HfIr2In (Fm-3m, cubic) was studied in GGA-PBEsol (remark: doubtful: the cell is unstable against strain in DFT), where its stiffness matrix element C11 equals 111.5 GPa, its stiffness matrix element C12 equals 274.3 GPa and its stiffness matrix element C44 equals 106.6 GPa.
Within SevenNet-0 (machine-learned potential), BaMnAs (P4/nmm) (remark: doubtful: it relaxed to a cell whose proportions differ from the given one's by over 8%) is found to have a stiffness matrix element C11 of 52.29 GPa, a stiffness matrix element C12 of 10.66 GPa, a stiffness matrix element C13 of 0.10 GPa, a stiffness matrix element C33 of 0.16 GPa and a stiffness matrix element C44 of -0.10 GPa.
Within PET-MAD-S 1.6 (machine-learned potential), NbVAl2 (I4/mmm, tetragonal) (remark: doubtful: the cell is unstable against strain in DFT) is found to have a stiffness matrix element C11 of 130.4 GPa, a stiffness matrix element C12 of 176.9 GPa, a stiffness matrix element C13 of 104.3 GPa, a stiffness matrix element C33 of 201.7 GPa and a stiffness matrix element C44 of 97.02 GPa.
Within SevenNet-0 (machine-learned potential), Ni5Al2 (R-3m, rhombohedral) is found to have a stiffness matrix element C11 of 285.5 GPa, a stiffness matrix element C12 of 134.4 GPa, a stiffness matrix element C13 of 95.39 GPa, a stiffness matrix element C33 of 334.1 GPa and a stiffness matrix element C44 of 40.24 GPa.